Simulation summary

crystal; symmetry; system; theory; remark; result
dissociation of an isolated CFClBrI molecule into CFClBr and I⁻ upon capture of a free electron; -; -; r²SCAN-D4//ωB97X-D3(BJ); not checked against measurements; thermochemical threshold E_th(0 K) -1.31 eV
amorphous gallium-zinc oxide (1:2 Ga:Zn); -; "Zn atom (neighbours O at 1.90, 1.97, 2.03 and 2.08 Å; nearest metal Zn at 2.99 Å; 3.94 Å from the defect) at interstitial H (charge 0; as H on metal; nearest metals Zn at 1.7 Å, Zn at 1.8 Å, Zn at 1.9 Å, Zn at 2.8 Å and Zn at 3.5 Å)"; r2SCAN; "a learned potential made the glass; the structure isn't a minimum in HSE06; the isotropic part lacks core polarization; this form is never the stable one in HSE06"; "isotropic part of the ⁶⁷Zn hyperfine interaction -8.1 MHz; principal ⁶⁷Zn HFCC (smallest in magnitude) -4.7 MHz; ⁶⁷Zn hyperfine principal value (intermediate in magnitude) -9.4 MHz; ⁶⁷Zn hyperfine tensor eigenvalue of greatest magnitude -10.1 MHz"
reaction Ti(CH3NCH2)(N(CH3)2)* → Ti(N(CH3)2)* + CH3NCH2* on N/Ti-terminated TiN(100); -; -; rev-vdW-DF2; this method puts whole depositions too far uphill; reaction energy for separately adsorbed reactants and products 2.12 eV
single Ge impurity atom in fluorosilicate glass (FSG) (SiOF) with 7% F; -; charge +1, Fermi level at the gap centre, ⟨lowest-energy site⟩ averaged over the simulation cells; DD-PBE0 on r²SCAN geometries; "not checked against measurements; the glass is a bond-switching model"; solution energy relative to a free germanium atom -1.23 eV
Mn single atom on pristine 1T-phase HfSe2 monolayer, free-standing; -; as-landed position, N_sheet = 48 with PBC; r²SCAN+rVV10; -; "energy of the highest occupied state referenced to the atom-side vacuum level -4.93 eV; lowest unoccupied eigenvalue aligned to the electrostatic vacuum potential on the atom's side -4.73 eV"
a-SiO2 with 4.1 OH/nm²; -; "reaction O-SiH(NMe2)2* → O-SiH(NMeCH2)* + HNMe2 (hydrogen transfer between ligands; following O-H* + SiH(NMe2)3 → O-SiH(NMe2)2* + HNMe2; the grafted Si is bonded to one O of the surface), surface cell area 1.45 nm²"; rev-vdW-DF2//r²SCAN+rVV10; "not checked against measurements; one patch of a glass that a learned potential made"; energy barrier 2.43 eV
scission of Si3H8* into SiH3SiH2SiH2* and H* on the (011) face of PtSi terminated by Si (axes b < a < c); -; -; RPBE//rev-vdW-DF2; -; apparent activation barrier, referenced to the gas-phase reactant 0.72 eV
a-InGaZnO4 (cooling rate 3 K/ps); -; O atom (of those within 4 Å) whose 1s level changes most at an O vacancy (charge +2); LAK on r²SCAN geometries; "such values missed their lab check; a learned potential made the glass; some sites aren't minima in HSE06; some sites include a lasting rearrangement of the glass"; "mean absolute nuclear quadrupole coupling constant C_Q of oxygen-17 across 28 sites 3.67 MHz; min abs(C_Q) of ¹⁷O over 28 sites 1.67 MHz; 28-site maximum of the magnitude of C_Q = eQV_zz/h for O-17 6.43 MHz; 1σ spread in the magnitude of C_Q(¹⁷O) across 28 sites 1.33 MHz; ¹⁷O NMR quadrupolar coupling magnitude abs(C_Q), averaged over the 3 sites with 2 O–In and 2 O–Ga bonds each 2.31 MHz; size of the quadrupole coupling C_Q of ¹⁷O (mean over the 3 sites where it's bonded to 2 In, 1 Ga and 1 Zn) 2.38 MHz"
gaseous GaCl3(OMe2)⁺; -; doublet, cation of: trichloro(dimethyl ether)gallium; ωB97X-D3(BJ); -; "maximum Hirshfeld atomic spin population for Cl 0.50; Hirshfeld spin population on the dimethyl ether ligand 0.00"
one Mn atom on free-standing monolayer 1H-MoSe2 with a vacancy of one Mo and three of its Se neighbours (cut from the upper face); -; -; RPBE on r²SCAN+rVV10 geometries; "not checked against measurements; the top is a crossing of two electronic states; assumes that the spin changes freely; leaving the opening costs more; this method shows no barrier at that structure"; "E_b(top→bottom) through the sheet, referenced to the landing site -0.03 eV; E_a for penetration of the sheet from below, from the landing site -0.03 eV"
Sb-doped 3C-SiC (F-43m, 7.6×10²⁰ cm⁻³, 1.56% of Si sites substituted); -; periodic neutral impurities, r2SCAN lattice of the undoped host, spin-orbit coupling neglected; HSE06 on r²SCAN geometries; this method missed its lab check; "calculated band gap change of the undoped host at the same electron concentration in a jellium background -0.034 eV; optical mass m_opt with the donors replaced by host atoms and jellium at the same free-electron count 0.332 m₀; unscreened plasma energy E_p of the undoped host with an equal conduction-electron density on a uniform positive background 1.77 eV"
YPtIn; P-62m; r2SCAN structure; r²SCAN + spin-orbit coupling + Boltzmann transport with a constant mean free path; "the same calculation in r2SCAN missed its lab check; so anisotropic that a polycrystal's value can lie far from the mean"; "295 K ordinary Hall coeff. (low field, B along a, − for electrons, + for holes) 2.06 ×10⁻¹⁰ m³/C; R_H (ordinary, B → 0, B ∥ c, T = 295 K, negative if electron-like) 10.7 ×10⁻¹⁰ m³/C; ordinary ⟨R_H⟩ (295 K, B → 0, orientation average) 4.94 ×10⁻¹⁰ m³/C"
acetic acid adsorbed on bare rutile SnO2(110); -; coverage 0.78 per nm², reacted: split into C2H3O2 (on Sn) and H (on O), 1 O-H bond opened; HSE06-D3//r²SCAN+rVV10; "depends on the slab's thickness; other products may be lower"; adsorption energy with surface reaction, referenced to the gas-phase molecule (exothermic negative) -3.08 eV
amorphous InGaZnO_x (In/Ga/Zn molar ratio 2/1/1); -; "O atom (bonded to 1 In and 2 Ga; 3.68 Å from the defect) at an O vacancy holding one H (charge -1; as H on metal; the missing O was bonded to 1 In, 1 Ga and 2 Zn; nearest metals In at 1.8 Å, Zn at 2.0 Å, Zn at 2.3 Å, Ga at 2.7 Å and Ga at 3.5 Å)"; r2SCAN; "such values missed their lab check; a learned potential made the glass; it may ionize in a larger cell; metals trap two of the electrons, and in HSE06 such forms are almost never as stable as charge +1"; "oxygen-17 quadrupolar coupling C_Q 3.56 MHz; asymmetry η_Q of the quadrupole coupling tensor 0.71"
NiAs-type NiBi; P63/mmc; -; TASK; not checked against measurements; "S_F, summed over both spins 33.9 Å⁻²; average Fermi velocity 7.95 ×10⁵ m/s; DOS at E_F 0.628 states/(eV atom)"
initially bare bixbyite In2O3(111), after adsorbing 4.5 H per nm²; -; removal of one surface atom as H2O(g), 1.78 nm² cell; HSE06//r²SCAN+rVV10; "not checked against measurements; a rebuilt layer, which a real surface needn't reach; an upper bound; electrons probably enter the slab's conduction band, so it's sensitive to the cell and method; its electronic state is in doubt"; minimum removal energy over the sites sampled, any ligands coming from the surface 1.23 eV
4H-carborundum; P63mc, No. 186; point defect Rh(i), N↑ − N↓ equivalent to 1 μB at q = +2 and 2 μB at q = +1; HSE06; "the spin is unsure; the carrier changes its orbital on the way; such barriers missed their lab check, and real ones can be far lower"; "Marcus barrier height for electron trapping at the defect with charge +2 1.43 eV; hole capture barrier from Marcus theory (initial charge state +1) 0.27 eV"
copper dialuminide; I4/mcm, No. 140; interstitial C-C pair, θ phase, 96-atom host supercell, pair separation 3.21 Å, 2 common host neighbors, each C coordinated by 5 Al; r2SCAN; -; "relaxation volume change ΔV_rel on pairing -0.8 Å³; largest displacement among the host lattice atoms 0.54 Å; net Bader charge of carbon -2.87 e; d_min(C-Al) 1.96 Å"
SiO2 film on the Si(001) substrate in model 2; -; "Si atom (bonded to 1 O at 1.61 Å, 1 H at 1.67 Å and 2 Si at 2.36 to 2.46 Å; bonded to the added H; 0.1 Å into the Si from the interface) at interstitial H (charge +1; 0.2 Å into the Si from the interface) in a stack"; HSE06 ΔSCF; "atoms' shifts narrowly missed their lab check; one small model of the interface; includes a wider rearrangement of the stack; atoms move off their sites; the frozen core made Si's shifts 12% too large in test molecules"; Si 2p CLS vs. the average BE inside defect-free Si 2.64 eV
2H-moly disulfide; P63/mmc, No. 194; point defect B(Mo), at the chemical-potential limit giving the lowest formation energy, Δμ(B) = -0.75 eV, Δμ(Mo) = -2.38 eV (elemental references); r²SCAN+rVV10 with HSE06 band edges; "an unsure finite-size correction; not checked against measurements"; defect formation energy at the valence band maximum (q = -3) 6.89 eV
transition state of the gas-phase protolysis Cu(Me-amd) + N2H4 → Cu(NH2NH) + HMe-amd; -; "singlet path; HMe-amd: N,N'-dimethylacetamidine, Me-amd: N,N'-dimethylacetamidinate"; ωB97X-D3(BJ); -; "r_H–N (forming bond) 1.27 Å; Mayer's bond order for the nascent hydrogen-nitrogen bond 0.48"
polar Pca2₁ phase of ZrO2 with 6.25 cat.% Ce; -; epitaxially strained to the (001) plane of the polar phase at +1% biaxial strain, in its own lowest-energy orientation, single Zr30Ce2O64 SQS; r²SCAN+rVV10; not checked against measurements; energy above the polar Pca2_1 film -4.3 meV per formula unit
CHOH(ads) on CoAl(110) with Al/Co termination; -; -; rev-vdW-DF2; some starts fell apart, so it may be short-lived; "shortest C–Co bond length between adsorbate and surface 1.92 Å; shortest C–Al bond length between adsorbate and surface 2.34 Å; shortest O–Al bond length between adsorbate and surface 1.94 Å; intra-adsorbate C–H bond length 1.10 Å; intra-adsorbate C–O bond length 1.56 Å; intra-adsorbate O–H bond length 0.98 Å"
initially bare AlN(10-10) after substitution of 1.1 N per nm², each by 3 Cl; -; removal of one surface atom as AlCl3(g), surface unit cell of 0.93 nm²; r²SCAN+rVV10; "not checked against measurements; an upper bound"; minimum removal energy over the sites sampled, any ligands coming from the surface 7.48 eV